Relaxed structures from a DFT study of the aqueous oxidation of the Si-P bond of Si(OH)3-PH2 (a cluster model of phosphorus-doped silicon) by HO2⁻; 3 further explicit waters, multistep oxidation

They can include metastable forms and fragments. Learned potentials proposed many of the starting structures.

The reactants' complex (12 H, 8 O, 1 P and 1 Si atoms, charge -1, singlet), relaxed in B3LYP-D4 in a continuum of water:
22
pbc="F F F"
O -0.667 0.585 -0.188
Si 0.687 0.666 -1.033
O 0.804 -0.554 -2.15
O 0.823 2.005 -2.009
P 2.455 0.484 0.382
O -0.777 -2.488 -0.904
O -1.924 -1.673 -0.572
O 0.321 -2.662 1.534
O -0.558 -0.211 2.331
O -2.464 2.551 -0.239
H -0.586 0.165 1.4
H 0.343 -1.371 -1.854
H 0.924 2.862 -1.568
H 3.429 1.025 -0.501
H 2.213 1.712 1.059
H -1.503 -0.759 -0.435
H 1.285 -2.606 1.442
H -0.345 -2.634 -0.011
H 0.052 -1.777 1.898
H 0.109 0.313 2.799
H -2.832 2.554 -1.134
H -1.788 1.814 -0.246

The products' complex (12 H, 8 O, 1 P and 1 Si atoms, charge -1, singlet), relaxed in B3LYP-D4 in a continuum of water:
22
pbc="F F F"
O 0.314 -0.752 -1.69
Si 1.475 -0.237 -0.654
O 0.892 0.01 0.846
O 2.146 1.104 -1.307
P -2.287 1.538 0.753
O 0.495 3.22 -0.955
O -0.736 1.898 0.974
O 2.655 -1.368 -0.46
O -1.555 -2.407 -0.606
O -0.509 -2.076 1.909
H -0.373 -1.375 -1.336
H 0.2 0.806 0.939
H 1.599 1.934 -1.25
H -2.512 0.479 1.699
H -2.263 0.593 -0.332
H -0.022 2.808 -0.198
H 3.017 -1.788 -1.253
H 0.934 3.995 -0.574
H -1.254 -2.369 0.337
H -2.388 -1.91 -0.617
H 0.064 -1.327 1.606
H 0.107 -2.777 2.169

An intermediate (12 H, 8 O, 1 P and 1 Si atoms, charge -1, singlet), relaxed in B3LYP-D4 in a continuum of water:
22
pbc="F F F"
O 0.809 0.043 -1.296
Si 1.077 -1.364 -0.375
O 0.321 -2.74 -0.991
O 2.598 -1.777 -1.121
P 2.166 -1.298 1.649
O -1.699 -1.282 0.052
O -0.404 -0.973 0.656
O -0.935 1.243 2.079
O -1.759 0.873 -1.597
O -2.011 2.939 0.246
H 1.481 0.176 -1.98
H -0.636 -2.717 -0.812
H 2.498 -2.266 -1.952
H 3.278 -0.52 1.232
H 1.492 -0.226 2.287
H -0.683 0.43 1.559
H -0.11 1.536 2.494
H -1.582 2.394 0.955
H -1.858 -0.496 -0.541
H -0.785 0.705 -1.602
H -1.872 1.66 -1.013
H -1.387 3.66 0.07

An intermediate (12 H, 8 O, 1 P and 1 Si atoms, charge -1, singlet), relaxed in B3LYP-D4 in a continuum of water:
22
pbc="F F F"
O 2.049 0.555 1.995
Si 1.289 0.553 0.564
O 2.328 1.119 -0.551
O 0.724 -0.945 0.262
P -2.989 0.151 -0.605
O 0.043 1.681 0.514
O -0.985 1.333 1.489
O 1.367 0.72 -3.036
O 0.899 -0.718 4.064
O -0.51 -1.109 -2.163
H 1.63 0.078 2.76
H 2.051 1.013 -1.502
H 0.271 -1.099 -0.606
H -3.914 -0.761 -0.021
H -3.989 1.044 -1.088
H -1.735 0.983 0.878
H 1.992 0.283 -3.634
H 0.672 0.043 -2.852
H 0.934 -1.681 3.948
H -0.049 -0.51 4.066
H -0.666 -1.958 -2.605
H -1.412 -0.775 -1.879
